Compound & Case & Method & Remark & Segregation energy from a substitutional site in bulk Ru (negative if bound) [eV] \\
\hline
hcp-Ru STGB (11-22)[1-100] with Ag solute & Ru-site substitution at the loosest site, GB area per solute 0.95 nm² & r2SCAN & this method missed its lab check & -0.47 \\
Sn at the Ru(0001)/TiN(111) coincidence interface with Ti-terminated TiN & on the most loosely packed Ru site, 1.01 nm²/solute, 16:13 matched surface cells, rotated 13.9°, TiN strained by 0.3%/0.3% & r2SCAN & not checked against measurements; an idealized interface, with no sites tried inside the TiN & -0.59 \\